formula; system; functional; remark; activation barrier from the separately adsorbed reactants [eV]
reaction Ru(C6H6)(chd)* + O* → Ru(C6H6)* + cyclo[CH(O)CH2CH2CHCHCH]* on Ru(0001) precovered with 5.0 O per nm²; 1.59 nm² cell, chd: 1,3-cyclohexadiene; optB88-vdW//rev-vdW-DF2; "the same calculation in rev-vdW-DF2 missed its lab check on clean surfaces' barriers; only an estimate, as no saddle converged"; 4.32
the reaction AlF* + H* → Al* + HF* on Mo(321); -; RPBE//rev-vdW-DF2; -; 2.15